formula & space group & case & theory & result \\
\hline
PdTaNbS6 & - & sheet, +2% biaxial strain in its plane & AM05 & work function 5.53 eV \\
trigonal hafnium titanium nitride Hf$_{2}$TiN$_{3}$ & #164 & +4.5% biaxial strain in the (0001) plane & GGA-PBE & volume 11.7 Å³ per atom \\